- cubic AlCa₃O (space group Pm3̄m): MACE-MPA-0 (machine-learned potential) atomic volume 23.0 Å3/atom